Computed values

According to r2SCAN+rVV10, CuHgSeBr [Pmma, orthorhombic] has a second-order elastic constant C11 of 47.1 GPa, a second-order elastic constant C12 of 35.9 GPa, a second-order elastic constant C13 of 29.6 GPa, a second-order elastic constant C22 of 63.9 GPa, a second-order elastic constant C23 of 29.3 GPa and a second-order elastic constant C33 of 43.3 GPa. According to r2SCAN+rVV10, Tl3SbSe3 [P213, cubic] has a Sb–Se nearest-neighbor distance of 2.59 Å and a Tl–Se nearest-neighbor distance of 3.12 Å. At the r2SCAN meta-GGA level, Sr2Ir2CuSi3 [Amm2, orthorhombic] shows an imaginary part of the interband dielectric function at 3 eV of 8.9 and an imaginary part of the interband dielectric function at 5 eV of 7.0. According to r2SCAN+U, Mn2FeNbO6 [R3, rhombohedral] has a magnetization M of 0.00 μB/atom. According to r2SCAN meta-GGA, Y4Ir3 [R-3m, rhombohedral] (remark: metallic, and in good metals electrons carry most of the heat) has a B/G ratio of 2.47, a v_l of 4.11 km/s, a shear wave velocity of 2.11 km/s, an average speed of sound of 2.36 km/s, a Debye temp. of 250 K and a minimum lattice thermal conductivity of 0.58 W/mK. At the r2SCAN+rVV10 level, Sn2OF2 [P21/m] (remark: elastically unstable) shows a second-order elastic constant C11 of 23.9 GPa, a second-order elastic constant C12 of -0.2 GPa, a second-order elastic constant C13 of 15.1 GPa, a second-order elastic constant C22 of 68.7 GPa, a second-order elastic constant C23 of 39.4 GPa and a second-order elastic constant C33 of 64.3 GPa. At the r2SCAN meta-GGA level, Li2B2S5 [Cmcm] shows a second-order elastic constant C11 of 50.6 GPa, a second-order elastic constant C12 of 18.2 GPa, a second-order elastic constant C13 of 15.0 GPa, a second-order elastic constant C22 of 32.8 GPa, a second-order elastic constant C23 of 3.4 GPa and a second-order elastic constant C33 of 40.3 GPa. At the HSE06 hybrid DFT level, LiNpBr5 [C2/c] shows a calculated E_gap of 2.88 eV. According to r2SCAN meta-GGA, FeNi5 [Amm2, orthorhombic] (remark: metallic, and in good metals electrons carry most of the heat) has a B/G ratio of 2.51, a v_l of 6.01 km/s, a shear wave velocity of 3.06 km/s, an average speed of sound of 3.43 km/s, a Debye temp. of 463 K and a minimum lattice thermal conductivity of 1.4 W/mK. According to r2SCAN meta-GGA, SrScCmO4 [Cmc21, orthorhombic] has a ⟨V_Bader⟩(Sr) of 16.4 Å³, a ⟨V_Bader⟩(Sc) of 8.0 Å³, an average Bader volume of Cm of 18.5 Å³ and a ⟨V_Bader⟩(O) of 14.4 Å³. At the r2SCAN meta-GGA level, Au4In3Sn3 [Cm, monoclinic] shows an unscreened Drude plasma energy of 5.59 eV, a minimum unscreened ħω_p over polarizations of 4.35 eV, a position of the lowest plasmon resonance of 11.95 eV, a −Re(ε)/Im(ε) at a wavelength of 633 nm of 1.0, a percentage of solar radiation absorbed by an opaque slab of 23 % and a T_lum (film thickness 10 nm) of 17 %. According to r2SCAN meta-GGA, Ag2(O2)F3 [P-1, triclinic] has an Ag 4d orbital occupancy per atom of 9.5, an occupied Ag 4d band center relative to the Fermi level of -2.34 eV, an O 2p orbital occupancy per atom of 3.8, an occupied O 2p band center relative to the Fermi level of -6.26 eV, a F 2p orbital occupancy per atom of 5.7 and an occupied F 2p band center relative to the Fermi level of -3.52 eV. According to HSE06 hybrid DFT, In2SnI2Br2 [C2/m] has a calculated minimum direct band gap of 1.75 eV, a calculated E_g^SOC of 1.63 eV and a calculated smallest same-k valence-to-conduction gap with SOC of 1.67 eV. At the r2SCAN+U level, Fr2MnF4 [I4/mmm, tetragonal] shows a magnetization M of 0.00 μB/atom. At the r2SCAN+rVV10 shifted to the HSE06 gap level, Al2SbP [P-4m2] shows a refractive index extrapolated to infinite wavelength of 2.96, a high-frequency relative permittivity of 8.77, a RI at 589 nm of 3.28, a long-wavelength birefringence of 0.060, a birefringence at a wavelength of 589 nm of 0.039 and a direct absorption edge (α = 1 μm⁻¹) of 2.03 eV. According to r2SCAN meta-GGA, HfTi4Nb [P21/m] has a Ti–Nb nearest-neighbor distance of 2.75 Å, a Ti–Ti nearest-neighbor distance of 2.84 Å and a Hf–Ti nearest-neighbor distance of 2.98 Å.